Be4B (space group P4/nmm), (100) surface, 10.0 Å film by r2SCAN+D3(BJ) → work function φ 4.8 eV